formula; case; method; remark; bond length O-Ti [Å]; bond length O-Mo (to the adsorbate) [Å]
TiO2(101) (anatase, clean surface); "surface O atom (bonded to Ti, and to Mo of the adsorbate; 1.1 Å above the adsorbate-free surface's top heavy atom) beside the adsorbed product of the step MoO2Cl* → MoO2* + Cl* (earlier: MoO2Cl2 dissociates at its bond to Cl), surface coverage 0.86 nm⁻²"; r2SCAN+rVV10; the product may have lower forms; 2.02; 1.79